Calculated properties

With DD-RSH-CAM, we obtain for potassium on the zirconium site in ferroelectric orthorhombic zirconia a K–O nearest-neighbour bond length for charge +1 of 2.44 Å and a displacement of K from the lattice site in charge state +1 of 0.45 Å.
Calculations on interstitial potassium in YAG (YAG) with DD-RSH-CAM (remark: this charge state isn't settled) yield a K–O nearest-neighbour bond length for charge -1 of 2.24 Å.